Task: estimate the HISS result for LiNbO2 (P6_3/mmc).
Answer: calculated electronic band gap 2.7 eV